First-principles data

Calculations on Nb3Mo2Ru [Cmmm] with PET-OMat-S (machine-learned potential) yield an atomic volume of 16.6 Å^3/atom.